First-principles data

Task: estimate the r2SCAN result for GdRu3B2 (P6/mmm).
Answer: 5d-projected local density of states at the Fermi level per eV per gadolinium atom 0.18, 4f-projected local density of states at the Fermi level per eV per gadolinium atom 0.034, 4d-projected local density of states at the Fermi level per eV per ruthenium atom 1.04 and 2p-projected local density of states at the Fermi level per eV per boron atom 0.13

Q: What does r2SCAN+rVV10 give for SrLaI4 (C2/c)?
A: The 4d-projected local density of states at the Fermi level per eV per strontium atom is 0.00, the 5d-projected local density of states at the Fermi level per eV per lanthanum atom is 0.008, the 4f-projected local density of states at the Fermi level per eV per lanthanum atom is 0.005 and the 5p-projected local density of states at the Fermi level per eV per iodine atom is 0.00.

Task: estimate the r2SCAN result for Lu2Ir2O7 (Fd-3m).
Answer: 5d-projected local density of states at the Fermi level per eV per lutetium atom 0.030, 4f-projected local density of states at the Fermi level per eV per lutetium atom 0.002, 5d-projected local density of states at the Fermi level per eV per iridium atom 0.87 and 2p-projected local density of states at the Fermi level per eV per oxygen atom 0.11

Task: estimate the r2SCAN result for Cu₃Sc₅ (P4/mmm, No. 123).
Answer: 3d-projected local density of states at the Fermi level per eV per scandium atom 0.94 and 3d-projected local density of states at the Fermi level per eV per copper atom 0.12